{"formula": "orthorhombic Ba3PbS4", "sg": "Pmmm, orthorhombic", "xc": "r2SCAN+rVV10", "theoretical density [g cm⁻³]": 5.00, "energy relative to competing phases [meV atom⁻¹]": 14, "energy of cohesion [eV atom⁻¹]": 4.75}